adsorbate-free W (110) facet, N atom (in C8H23N4Zr; bonded to 2 C and Zr, and to 2 W of the surface) of reacted Zr(NMe2)4 (split into C8H23N4Zr (on W) and H (on W)), 0.88 nm⁻² coverage by PBEsol ΔSCF on r2SCAN+rVV10 geometries (remark: not checked against measurements; other products may be lower) => core-level N 1s binding-energy shift (relative to N bonded to 2 C and Zr in gaseous Zr(NMe2)4, after adding the adsorbate-free surface's work function) 1.19 eV
β-gallium oxide in C2/m, N(O)-V(O), charge +1, on the Ga site with 4 O at 1.84 to 1.87 Å, the O site with 4 Ga at 1.87 to 2.08 Å and the O site with 4 Ga at 1.87 to 2.08 Å, atom: N with 4 Ga at 1.89 to 2.02 Å, part of the defect by r2SCAN ΔSCF (remark: such values missed their lab check) => core-level N 1s binding-energy shift (relative to N on O's site at charge -1) 1.21 eV, initial-state part of the N 1s shift (relative to N on O's site at charge -1) 1.31 eV, final-state (screening) part of the N 1s shift (relative to N on O's site at charge -1) -0.10 eV
hydroxyl-covered monoclinic HfO₂(-111) with OH densities of 2.3 nm⁻² (terminal) and 2.3 nm⁻² (bridging), N atom (in C9H24HfN3; bonded to 2 C and Hf, and to Hf of the surface; one of 2 alike) of the adsorbed product of the step O-H* + Hf(NEtMe)4 → O-Hf(NEtMe)3* + HNEtMe, 0.76 nm⁻² coverage by HSE06 ΔSCF on r2SCAN+rVV10 geometries (remark: not checked against measurements; the product may have lower forms) => core-level N 1s binding-energy shift (relative to N bonded to 2 C and Hf in gaseous Hf(NEtMe)4) 0.26 eV
sinoite (disilicon dinitride oxide), F(O)-V(N), charge -2, atom: N with 3 Si at 1.68 to 1.91 Å, 2.5 Å from the defect by HSE06 ΔSCF on r2SCAN geometries (remark: such values missed their lab check) => core-level N 1s binding-energy shift (relative to the perfect crystal) -2.31 eV
non-crystalline InGaZnO₄ carrying 6.9 OH per nm² of surface, N atom (bonded to 2 C and Zr; accepting an H bond from O) of intact adsorbed ZrCp(NMe2)3, 0.86 nm⁻² coverage by PBEsol ΔSCF on r2SCAN+rVV10 geometries (remark: not checked against measurements; one small patch, and a learned potential made the glass; the surface is metastable, as it has a lower form; at best metastable, as a reacted form is lower) => core-level N 1s binding-energy shift (relative to N bonded to 2 C and Zr in gaseous ZrCp(NMe2)3) -0.06 eV
GaN (gallium nitride), Nᵢ, charge -1, atom: N with 1 N at 1.45 Å and 3 Ga at 1.84 to 2.27 Å, part of the defect by HSE06 ΔSCF on r2SCAN geometries (remark: such values missed their lab check) => core-level N 1s binding-energy shift (relative to the perfect crystal) -1.02 eV
BN (boron nitride) in F-43m, C(B)-V(B), charge -2, atom: N with 1 C at 1.39 Å and 2 B at 1.51 Å, 1.4 Å from the defect by r2SCAN ΔSCF (remark: such values missed their lab check) => core-level N 1s binding-energy shift (relative to the perfect crystal) -2.11 eV, initial-state part of the N 1s shift (relative to the perfect crystal) -2.27 eV, final-state (screening) part of the N 1s shift (relative to the perfect crystal) 0.16 eV
Ge(100)-(2×1), with one OH and one H on each dimer, and every OH on the same side of the row, N atom (in C6H18HfN3; bonded to 2 C and Hf; one of 3 alike) of the adsorbed product of the step O-H* + Hf(NMe2)4 → O-Hf(NMe2)3* + HNMe2, coverage 0.78 per nm² by PBEsol ΔSCF on r2SCAN+rVV10 geometries (remark: not checked against measurements; the product may have lower forms) => core-level N 1s binding-energy shift (relative to N bonded to 2 C and Hf in gaseous Hf(NMe2)4) -0.42 eV
non-crystalline SiO₂ carrying 4.1 OH per nm² of surface, N atom (bonded to 2 C and Zr, and to Si of the surface) of intact adsorbed Zr(NMe2)4, 0.69 nm⁻² coverage by HSE06 ΔSCF on r2SCAN+rVV10 geometries (remark: not checked against measurements; one small patch, and a learned potential made the glass; the surface is metastable, as it has a lower form; at best metastable, as a reacted form is lower) => core-level N 1s binding-energy shift (relative to N bonded to 2 C and Zr in gaseous Zr(NMe2)4) 0.95 eV
0.25 ML O(hcp)/Ru(0001)-(2×2), N atom (bonded to 2 C and Si, and to Ru of the surface) of intact adsorbed SiH3(NMe2), 0.99 nm⁻² coverage by RPBE ΔSCF on r2SCAN+rVV10 geometries (remark: not checked against measurements; at best metastable, as a reacted form is lower) => core-level N 1s binding-energy shift (relative to N bonded to 2 C and Si in gaseous SiH3(NMe2), after adding the adsorbate-free surface's work function) -0.17 eV
Mo(110) surface with a 1/2 ML (2×1) oxygen overlayer in threefold sites, N atom (in C9H17N2Zr; bonded to 2 C and Zr) of reacted ZrCp(NMe2)3 (split into C9H17N2Zr (on Mo and O) and C2H6N (on Mo)), 0.89 nm⁻² coverage by PBEsol ΔSCF on r2SCAN+rVV10 geometries (remark: not checked against measurements; other products may be lower) => core-level N 1s binding-energy shift (relative to N bonded to 2 C and Zr in gaseous ZrCp(NMe2)3, after adding the adsorbate-free surface's work function) 0.16 eV
adsorbate-free Co (0001) facet, N atom (bonded to 2 C and Si, and to Co of the surface) of intact adsorbed SiMe3(NMe2), 1.19 nm⁻² coverage by RPBE ΔSCF on r2SCAN+rVV10 geometries (remark: not checked against measurements) => core-level N 1s binding-energy shift (relative to N bonded to 2 C and Si in gaseous SiMe3(NMe2), after adding the adsorbate-free surface's work function) 0.27 eV
cubic diamond (carbon), N(C)-Si(C), charge +1, atom: N with 3 C at 1.54 Å and 1 Si at 1.72 Å, part of the defect by PBEsol ΔSCF on r2SCAN geometries (remark: such values missed their lab check) => core-level N 1s binding-energy shift (relative to N on C's site at charge +1) -0.79 eV
amorphous HfO2 and amorphous SiO2 between TiN(001) electrodes with 1.7 more O per nm², N atom (bonded to 6 Ti at 2.09 to 2.13 Å; 3.0 Å from the defect's centre; 2.1 Å into the electrode from the electrode's outer plane against the amorphous HfO2) at O on N's site (4.2 Å into the electrode from the electrode's outer plane against the amorphous HfO2) in a stack by LAK ΔSCF on r2SCAN geometries (remark: atoms' shifts narrowly missed their lab check; one small model of the interface) => core-level N 1s binding-energy shift (relative to the same atom without the defect) 0.10 eV
monoclinic HfO2(010) between TiN(001) electrodes, N atom (bonded to 6 Ti at 2.02 to 2.16 Å; 3.4 Å from the defect's centre; 2.1 Å into the electrode from the electrode's outer plane) at interstitial H (3.1 Å into the electrode from the electrode's outer plane) in a stack by LAK ΔSCF on r2SCAN geometries (remark: atoms' shifts narrowly missed their lab check; one small model of the interface; the stack has a lower, rebuilt form) => core-level N 1s binding-energy shift (relative to the same atom without the defect) -0.04 eV
epitaxial Al₀.₂₅Ga₀.₇₅N constrained to the in-plane lattice of its GaN(0001) substrate, N atom (bonded to 1 Al at 1.90 Å and 3 Ga at 1.96 Å; 6.1 Å into the Al0.25Ga0.75N from the interface at the Ga face (0001) of GaN) in a stack by PBEsol ΔSCF on HSE06 geometries (remark: atoms' shifts narrowly missed their lab check; one small model of the interface; the alloy is an ordered stand-in; includes this model's interface dipole) => core-level N 1s binding-energy shift (relative to the mean line inside the GaN) -0.05 eV, initial-state part of the N 1s shift (relative to the mean line inside the GaN) -0.18 eV, final-state (screening) part of the N 1s shift (relative to the mean line inside the GaN) 0.13 eV
hydroxylated α-Al2O3(0001), with 15.3 bridging OH per nm², N atom (in C4H13N2Si; bonded to 2 C and Si; accepting an H bond from O; one of 2 alike) of the adsorbed product of the step O-H* + SiH(NMe2)3 → O-SiH(NMe2)2* + HNMe2, coverage 0.73 per nm² by r2SCAN ΔSCF on r2SCAN+rVV10 geometries (remark: not checked against measurements; the product may have lower forms) => core-level N 1s binding-energy shift (relative to N bonded to 2 C and Si in gaseous SiH(NMe2)3) -0.67 eV, initial-state part of the N 1s shift (relative to N bonded to 2 C and Si in gaseous SiH(NMe2)3) 0.14 eV, final-state (screening) part of the N 1s shift (relative to N bonded to 2 C and Si in gaseous SiH(NMe2)3) -0.81 eV
beta-silicon nitride, Hᵢ-Oᵢ, charge +1, atom: N with 1 O at 1.49 Å and 3 Si at 1.88 to 1.89 Å, 1.5 Å from the defect by r2SCAN ΔSCF (remark: such values missed their lab check) => core-level N 1s binding-energy shift (relative to the same site in the perfect crystal) 3.81 eV, core-level N 1s binding-energy shift (relative to the mean over N's sites in the perfect crystal) 3.91 eV, initial-state part of the N 1s shift (relative to the same site in the perfect crystal) 4.05 eV, final-state (screening) part of the N 1s shift (relative to the same site in the perfect crystal) -0.24 eV
bare AlN (10-10) substrate, N atom (in C4H13N2Si; bonded to 2 C and Si) of reacted SiH(NMe2)3 (split into C4H13N2Si (on Al and N) and C2H6N (on Al)), 1.08 nm⁻² coverage by HSE06 ΔSCF on r2SCAN+rVV10 geometries (remark: not checked against measurements; other products may be lower) => core-level N 1s binding-energy shift (relative to N bonded to 2 C and Si in gaseous SiH(NMe2)3) -0.27 eV
SiO₂ on the polar planes of Al₀.₂₅Ga₀.₇₅N, N atom (bonded to 2 Al at 1.85 to 1.87 Å and 2 Ga at 1.91 to 1.98 Å; 0.9 Å into the Al0.25Ga0.75N from the interface at the N face (000-1) of Al0.25Ga0.75N) in a stack by PBEsol ΔSCF on HSE06 geometries (remark: atoms' shifts narrowly missed their lab check; one small model of the interface) => core-level N 1s binding-energy shift (relative to the mean line inside the Al0.25Ga0.75N) -0.21 eV, initial-state part of the N 1s shift (relative to the mean line inside the Al0.25Ga0.75N) -0.63 eV, final-state (screening) part of the N 1s shift (relative to the mean line inside the Al0.25Ga0.75N) 0.42 eV
Ir(111), with a quarter layer of O in fcc hollows (2×2), N atom (bonded to 2 C and Si; one of 3 alike) of intact adsorbed SiH(NMe2)3, coverage 0.98 per nm² by RPBE ΔSCF on r2SCAN+rVV10 geometries (remark: not checked against measurements; at best metastable, as a reacted form is lower) => core-level N 1s binding-energy shift (relative to N bonded to 2 C and Si in gaseous SiH(NMe2)3, after adding the adsorbate-free surface's work function) 0.34 eV
Si3N4 on the polar faces of Al0.25Ga0.75N, N atom (bonded to 1 N at 1.61 Å and 3 Si at 1.74 to 1.99 Å; 1.6 Å from the defect's centre; 4.7 Å into the amorphous Si3N4 from the interface at the metal face (0001) of Al0.25Ga0.75N) at an N dangling bond (backed by two Si) (charge +1; 3.5 Å into the amorphous Si3N4 from the interface at the metal face (0001) of Al0.25Ga0.75N) in a stack by PBEsol ΔSCF on HSE06 geometries (remark: atoms' shifts narrowly missed their lab check; one small model of the interface) => core-level N 1s binding-energy shift (relative to the same atom without the defect) 2.61 eV, initial-state part of the N 1s shift (relative to the same atom without the defect) 3.15 eV, final-state (screening) part of the N 1s shift (relative to the same atom without the defect) -0.54 eV
Si3N4 on Si(001), N atom (bonded to 1 H at 1.02 Å and 2 Si at 1.70 to 1.72 Å; at the interface) in a stack by PBEsol ΔSCF on HSE06 geometries (remark: atoms' shifts narrowly missed their lab check; one small model of the interface) => core-level N 1s binding-energy shift (relative to the mean line inside the amorphous Si3N4) -0.51 eV, initial-state part of the N 1s shift (relative to the mean line inside the amorphous Si3N4) -0.31 eV, final-state (screening) part of the N 1s shift (relative to the mean line inside the amorphous Si3N4) -0.20 eV
bare RuAl (110) substrate, N atom (in C8H24N4Ta; bonded to 2 C and Ta, and to Ru of the surface; one of 2 alike) of reacted Ta(NMe2)5 (split into C8H24N4Ta (on Al and Ru), C2H5N (on Al and Ru) and H (on Ru)), 1.00 nm⁻² coverage by r2SCAN ΔSCF on r2SCAN+rVV10 geometries (remark: not checked against measurements; other products may be lower) => core-level N 1s binding-energy shift (relative to N bonded to 2 C and Ta in gaseous Ta(NMe2)5, the mean over its unlike such atoms, after adding the adsorbate-free surface's work function) 0.39 eV, initial-state part of the N 1s shift (relative to N bonded to 2 C and Ta in gaseous Ta(NMe2)5, the mean over its unlike such atoms, after adding the adsorbate-free surface's work function) 2.45 eV, final-state (screening) part of the N 1s shift (relative to N bonded to 2 C and Ta in gaseous Ta(NMe2)5, the mean over its unlike such atoms, after adding the adsorbate-free surface's work function) -2.06 eV